DFT results

We ran PBEsol+D3 on a neutral vacancy on the Cs sublattice (V_Cs) in caesium hexachloroplumbate(IV) (Cs2PbCl6) (P-3) (27-atom supercell, elemental reference states) (remark: doubtful: it includes the strain energy of another functional's geometry) and found that its defect formation energy is 6.72 eV. We ran DFT (r2SCAN) on a neutral vacancy on the La sublattice (V_La) (10-fold site) in La5Pd5Zn2 (C2/m) (36-atom supercell, elemental reference states) and found that its defect formation energy is 2.49 eV. When K2Pt (Fm-3m) is calculated with DFT (r2SCAN), the ΔHf is -0.03 eV per atom. When MgPd8 (I4/mmm) is calculated with r2SCAN+SOC, the density of electronic states g(E) within roughly 0.2 eV on either side of the Fermi level is 1.161 states/eV per atom.